DFT results

Calculations on B₂Mo₃ (#127) with SOGGA yield a computed bandgap of 0.00 eV. Calculations on BGa₄P₅ (#119) with PET-MAD-S 1.6 (machine-learned potential) yield a lowest zone-center optical phonon frequency (negative if imaginary) of 86.92 cm-1, an average κL at 300 K of 38.48 W/m·K, a κL (⊥ c, 300 K) of 43.18 W/m·K and a κl,avg (300 K, no isotope scattering) of 40.60 W/m·K.